ordered BiBr2I0.5Cl0.5 (Cm) by vdW-DF3-opt1 → computed band-gap energy 2.49 eV
BeZn3S2Se2 (Cmm2), (001)-plane biaxial strain: +1% by r2SCAN meta-GGA → computed band-gap energy 2.69 eV
Ti6LiAs2 (P-62m) by mBEEF → computed band-gap energy 0.00 eV
RuPdZn2 (Fm-3m) by r2SCAN meta-GGA → computed band-gap energy 0.00 eV
ordered Cd2NBr0.5I0.5 (R-3m) by DFT-LDA → computed band-gap energy 0.00 eV
Si2C3 (I-4m2), at 2.5 GPa by GGA-PBEsol → computed band-gap energy 0.97 eV
ordered AgTa0.5Nb2.5O8 (P1) by r2SCANh → computed band-gap energy 2.75 eV
Mg4ZnSn (P4/mmm) by rVV10 → computed band-gap energy 0.00 eV